{"compound": "Ga2CuAgSe4", "space_group": "I-4", "method": "GGA-PBEsol", "c44 [GPa]": 32.32, "Voigt-Reuss-Hill Poisson ratio ν_VRH": 0.336, "longitudinal sound speed in the polycrystalline material [km/s]": 4.144, "polycrystalline shear wave velocity [km/s]": 2.061, "elastic Debye temperature θD [K]": 242.6}
{"compound": "V2CSn MAX phase", "space_group": "P63/mmc", "method": "PET-MAD-S 1.6 (machine-learned potential)", "c44 [GPa]": 89.94, "Voigt-Reuss-Hill Poisson ratio ν_VRH": 0.269, "longitudinal sound speed in the polycrystalline material [km/s]": 5.974, "polycrystalline shear wave velocity [km/s]": 3.361, "elastic Debye temperature θD [K]": 468.4}